Sn₂Au₃Pd₄ (C2/m, #12)
functional: r²SCAN
imaginary part of the interband dielectric function at 3 eV: 9.9
imaginary part of the interband dielectric function at 5 eV: 7.1

FeRh5Al6 (Immm)
functional: r²SCAN
bulk modulus: 200 GPa

Ga₂Sr₃GeSi (Imm2, #44)
functional: r²SCAN
Ga 4s orbital occupancy per atom: 1.2
gallium 4s band centre (filled states only, Fermi level at zero): -6.93 eV
Ga 4p orbital occupancy per atom: 2.6
gallium 4p band centre (filled states only, Fermi level at zero): -2.81 eV
Ge 4s orbital occupancy per atom: 1.5
germanium 4s band centre (filled states only, Fermi level at zero): -8.35 eV

CoNdB₅O₁₀ (P2₁/c, #14)
functional: r2SCAN+U
effective density of states in the valence band at room temperature: 8.7e+20 per cm³
VB1–VB2 splitting in the spin channel of the VBM: 0.00 eV
ΔE to VB top of opposite spin: 0.21 eV

C₂H₆ClCuN₇ (P2₁/c, #14)
functional: HSE06
largest unsigned sphere-projected magnetic moment among copper sites: 0.66 Bohr magnetons

Y₅AsSe₄ (Immm, #71)
functional: r²SCAN
B0: 84 GPa

Pb₃O₄ (red lead) (Pbam, #55)
functional: r²SCAN
non-SOC r2SCAN band gap: 1.35 eV
observed: Pb3O4 (red lead, P42/mbc): band gap 2.14 eV

Fe₄Nb₃B₇ (Cmcm, #63)
functional: r²SCAN
remark: metallic, and in good metals electrons carry most of the heat
B/G ratio: 1.41
longitudinal elastic wave velocity (vl): 8.54 km s⁻¹
transverse speed of sound: 5.16 km s⁻¹
mean sound speed: 5.70 km s⁻¹
ΘD: 804 K
κ_min: 2.4 W/(m·K)